Calculated properties

- VHf2S2Se4 (space group No. 5), same cell size and shape as SnHf2S2Se4: LDA density of states within about 0.2 eV of the Fermi energy 0.559 states/eV per atom, DOS spin polarization near EF 88.95 %, maximum local spin moment 1.175 μB
- MoNi (space group No. 51), same cell size and shape as MoPt: EAM (force field) lowest zone-centre optic mode frequency (negative when imaginary) 52.61 1/cm
- YTlSe2 (space group No. 194), under biaxial strain of +2% in the (0001) plane, other dimensions fixed: r²SCAN lowest zone-centre optic mode frequency (negative when imaginary) 30.37 1/cm, average electronic part of the relative permittivity 6.981, n_avg (long-wavelength limit, mean over directions) 2.642, optical anisotropy Δn (ne − no) 0.113
- Pt3In4 (space group No. 166): r²SCAN ρ 12.70 g/cm^3, average distance from each atom to its closest neighbor 2.754 Å, a-axis length 4.591 Å, lattice parameter c 22.45 Å, mean first-shell distance at the Pt site 2.969 Å